Q: What does HSE06 give for alpha-europium(II) metaborate?
A: The computed band gap is 2.5 eV.